Calculated properties

α-MoTe2, zinc substitutional on molybdenum (ZnMo)
functional: HSE
remark: this charge state isn't settled
d_min(Zn–Te), q = +1: 2.68 Å
Zn dopant offset from the lattice site at q = +1: 1.01 Å
d_min(Zn–Te), q = 0: 2.66 Å
Zn dopant offset from the lattice site at q = 0: 1.03 Å
d_min(Zn–Te), q = -1: 2.66 Å
Zn dopant offset from the lattice site at q = -1: 1.14 Å